DFT results

Task: estimate the rev-vdW-DF2 result for the decomposition of *Ir(CH₂CCH₂)(CO)₃ to *Ir(CO)₃ and *CH₂CCH₂ on CH₃C-modified Ir(111) (CH₃C coverage 6.2 nm⁻²) (A = 1.61 nm²).
Answer: transition-state Ir–C bond length for the bond being broken 2.67 angstrom, magnitude of the imaginary frequency at the transition state in the rigid-slab approximation 93 cm^-1, q_Bader(ads) at the TS -0.73 e and zero-point energy contribution to the forward activation barrier -0.01 eV